Computed values

With ωB97M-V//ωB97X-D3(BJ), we obtain for ZrCl3(C2H4)⁻ formation by electron attachment to gas-phase ZrCl4(C2H4) with loss of a neutral chlorine atom (remark: not checked against measurements) a thermochemical onset at 0 K of 1.50 eV.